With MACE-MPA-0+D3(BJ) (machine-learned potential), we obtain for C3H6NSb in C2/c (remark: without LO-TO splitting) a highest phonon wavenumber at q = 0 (without LO–TO splitting) of 3128 cm^-1.
With LDA+SOC, we obtain for TaPd in Pm-3m, No. 221 (remark: without LO-TO splitting) a highest phonon wavenumber at q = 0 (without LO–TO splitting) of 95 cm^-1.
With SevenNet-0 (machine-learned potential), we obtain for TiIr2Ni in I-4m2 (remark: without LO-TO splitting) a highest phonon wavenumber at q = 0 (without LO–TO splitting) of 209 cm^-1.
Calculations on MnGa₂SbO₈ in Cmmm, No. 65 with PBEsol (remark: without LO-TO splitting) yield a highest phonon wavenumber at q = 0 (without LO–TO splitting) of 781 cm^-1.
With SevenNet-0 (machine-learned potential), we obtain for Ga4NbSe8 in C2/m (remark: without LO-TO splitting) a highest phonon wavenumber at q = 0 (without LO–TO splitting) of 266 cm^-1.
Calculations on NbIr2Al5 in I4/mmm with HSE06 (remark: without LO-TO splitting) yield a highest phonon wavenumber at q = 0 (without LO–TO splitting) of 395 cm^-1.
With MACE-MPA-0 (machine-learned potential), we obtain for Hf₆SiAs₂ in P3, No. 143 (remark: without LO-TO splitting) a highest phonon wavenumber at q = 0 (without LO–TO splitting) of 378 cm^-1.
With PET-OMat-S (machine-learned potential), we obtain for Ba₂Pt₃AuSn₄ in P-4m2, No. 115 (remark: without LO-TO splitting) a highest phonon wavenumber at q = 0 (without LO–TO splitting) of 156 cm^-1.
Calculations on KNaBa₂Br₆ in R3, No. 146 with PET-OMAD-S (machine-learned potential) (remark: without LO-TO splitting) yield a highest phonon wavenumber at q = 0 (without LO–TO splitting) of 136 cm^-1.
With MACE-MPA-0 (machine-learned potential), we obtain for Sc₃In₃HfSe₈ in R-3m, No. 166 (remark: without LO-TO splitting) a highest phonon wavenumber at q = 0 (without LO–TO splitting) of 253 cm^-1.
With PBEsol, we obtain for Al₅Ga₃Sb₄As₄ in Cm, No. 8 (remark: without LO-TO splitting) a highest phonon wavenumber at q = 0 (without LO–TO splitting) of 375 cm^-1.
With optB88-vdW, we obtain for CSe2 in P42/mnm (at 6 GPa) (remark: without LO-TO splitting) a highest phonon wavenumber at q = 0 (without LO–TO splitting) of 1245 cm^-1.